Calculated properties

Task: estimate the r2SCAN result for orthorhombic Y2BaO4 in Cmcm, #63.
Answer: static dielectric constant 19

Q: What does r2SCAN give for tetragonal WZrMgO6 in P42nm, #102?
A: The static dielectric constant is 39.

Task: estimate the r2SCAN result for Si5O(PO4)6 in R-3.
Answer: static dielectric constant 5

Q: What does r²SCAN and r²SCAN+rVV10 give for SnF4 in I4/mmm?
A: The static dielectric constant is 8.

Task: estimate the r²SCAN+U and HSE06 result for monoclinic MnNaSi2O6 in C2/c, #15.
Answer: static dielectric constant 8

Task: estimate the r2SCAN result for Ag2B2SeS3 in C2.
Answer: static dielectric constant 10

Q: What does r2SCAN give for hexagonal AlCsF4 in P-62m, #189?
A: The static dielectric constant is 6.

Q: What does r2SCAN give for tetragonal InGeNbO6 in P42nm, #102?
A: The static dielectric constant is 22.

Task: estimate the r2SCAN result for hexagonal NdCsO2 in P63/mmc, #194.
Answer: static dielectric constant 19

Task: estimate the r2SCAN result for orthorhombic MoNa3O4F in Pnma, #62.
Answer: static dielectric constant 6

Q: What does r²SCAN+U and HSE06 give for orthorhombic AlFeZnO4 in Imma, #74?
A: The static dielectric constant is 12.

Q: What does r²SCAN and r²SCAN+rVV10 give for trigonal ZrCr2O8 in P-3m1, #164 (remark: has imaginary modes)?
A: The static dielectric constant is 17.

Task: estimate the r²SCAN and r²SCAN+rVV10 result for K2CuTaSe4 in Fddd.
Answer: static dielectric constant 8

Q: What does r2SCAN give for monoclinic Ba3In2P4O16 in P21/c, #14?
A: The static dielectric constant is 10.

Task: estimate the r²SCAN and r²SCAN+rVV10 result for cubic AgBa2Sb in Fm-3m, #225.
Answer: static dielectric constant 34

Q: What does r²SCAN and r²SCAN+rVV10 give for orthorhombic AgTaO7Se2 in Cmcm, #63?
A: The static dielectric constant is 25.

Task: estimate the r2SCAN result for triclinic Ti2O9P2 in P-1, #2.
Answer: static dielectric constant 9

Q: What does r²SCAN and r²SCAN+rVV10 give for monoclinic Ba2SiTe2Se2 in P21/m, #11?
A: The static dielectric constant is 11.

Task: estimate the r2SCAN result for orthorhombic TlNa3O2 in Pnma, #62.
Answer: static dielectric constant 11

Q: What does r2SCAN give for triclinic MoLiS2 in P-1, #2?
A: The static dielectric constant is 15.

Q: What does r²SCAN+U and HSE06 give for orthorhombic MnFeF5·2H2O in Imma, #74?
A: The static dielectric constant is 7.

Task: estimate the r2SCAN result for IrPS in P213.
Answer: static dielectric constant 16

Q: What does r²SCAN and r²SCAN+rVV10 give for MgCdSe2 in P-4m2?
A: The static dielectric constant is 8.

Task: estimate the r2SCAN result for rhombohedral BaMgSe2O8 in R-3, #148.
Answer: static dielectric constant 8